Computed values

formula, space group, functional, remark, energy of mixing from HfTiO4 and ZrTiO4 in the I-4m2 structure [meV/atom]
Ti2ZrHfO8, No. 21, SevenNet-0+D3(BJ) (machine-learned potential), doubtful: the cell and its end members may not have kept one structure, -0.073